DFT results

According to HISS, an O vacancy near the interface of amorphous Al2O3 on amorphous SiO2 (5.4 Å into the amorphous Al2O3 from interface 2, at a site bonded to 2 Al) (remark: one site in one model; a nearby site is lower; a lower state of another sort isn't counted; includes a wider rearrangement of the stack; not converged with the cell's size; a lower structure may be missing; the same calculation in HSE06 missed its lab check) has a (+2/0) charge transition level above the a-Al2O3 VBM of 5.05 eV.